Calculated properties

α-cristobalite SiO2(101) with 4.9 single silanols per nm², reaction O-Sb(OEt)2* + H2O → O-Sb(OH)(OEt)* + EtOH (co-reactant's ligand exchange; following O-H* + Sb(OEt)3 → O-Sb(OEt)2* + EtOH; the grafted Sb is bonded to one O of the surface), 1.63 nm² cell by r2SCAN+rVV10 → bond distance of the new Sb-O bond in the product state 1.96 angstrom